DFT results

crystal, symmetry, method, result
Ba2GaSnP, P21/m, r²SCAN+rVV10, vibrational contribution to the free energy at 50 K 22 meV atom⁻¹; vibrational contribution to the free energy at 100 K 15 meV atom⁻¹; vibrational contribution to the free energy at 200 K -13 meV atom⁻¹; vibrational contribution to the free energy at 298 K -52 meV atom⁻¹; vibrational contribution to the free energy at 600 K -216 meV atom⁻¹; vibrational contribution to the free energy at 1000 K -493 meV atom⁻¹
Ba2ZnSi2O7, C2/c, r2SCAN, one-dimensional r.m.s. amplitude of vibration of barium atoms at 0 K 0.037 Å; one-dimensional r.m.s. amplitude of vibration of zinc atoms at 0 K 0.042 Å; one-dimensional r.m.s. amplitude of vibration of silicon atoms at 0 K 0.042 Å; one-dimensional r.m.s. amplitude of vibration of oxygen atoms at 0 K 0.059 Å